Calculated properties

Task: estimate the r2SCAN+rVV10 with HSE06 band edges result for hafnium germanate (001) with a tantalum phosphide (001) overlayer (remark: this method failed a lab check: a barrier's change between two metals on one substrate).
Answer: E$_{c}$ − E$_{F}$ at the interface 0.584 eV and E$_{F}$ − E$_{v}$ at the interface 5.66 eV

Task: estimate the r2SCAN+rVV10 result for P4/nmm InBi(001) on Fd-3m YNi2(100).
Answer: ideal work of separation 2.19 J/m², smallest cross-interface atomic separation 2.65 Å and ΔΦ (InBi relative to YNi$_{2}$) 1.67 eV

Q: What does a dielectric-dependent hybrid + spin-orbit coupling give for a β-Al$_{0.5}$In$_{0.25}$Ga$_{1.25}$O$_{3}$/β-Al$_{0.25}$Ga$_{1.75}$O$_{3}$ heterostructure on β-Al$_{0.25}$Ga$_{1.75}$O$_{3}$(010) (remark: this method failed a lab check: barrier for holes)?
A: The valence band offset (β-Al$_{0.5}$In$_{0.25}$Ga$_{1.25}$O$_{3}$ relative to β-Al$_{0.25}$Ga$_{1.75}$O$_{3}$) is 0.0983 eV.

Task: estimate the r2SCAN result for Rh2Ge on InP(110).
Answer: interfacial energy 0.349 J/m²